Calculated properties

Calculations on Al5Zr3 (#47) with DFT-r2SCAN yield a reflectance at a wavelength of 450 nm of 50 %, a reflectance at a wavelength of 550 nm of 51 %, a reflectance at a wavelength of 633 nm of 52 % and a reflectance at a wavelength of 650 nm of 52 %. Calculations on HfPt2Zn (#225) with DFT-r2SCAN yield a reflectance at a wavelength of 450 nm of 27 %, a reflectance at a wavelength of 550 nm of 39 %, a reflectance at a wavelength of 633 nm of 76 % and a reflectance at a wavelength of 650 nm of 79 %. With DFT-r2SCAN, we obtain for LaSi5 (#12) a reflectance at a wavelength of 450 nm of 49 %, a reflectance at a wavelength of 550 nm of 49 %, a reflectance at a wavelength of 633 nm of 48 % and a reflectance at a wavelength of 650 nm of 49 %. Calculations on Ba2Bi2CuPd (#187) with r²SCAN+rVV10 yield a reflectance at a wavelength of 450 nm of 30 %, a reflectance at a wavelength of 550 nm of 43 %, a reflectance at a wavelength of 633 nm of 40 % and a reflectance at a wavelength of 650 nm of 40 %.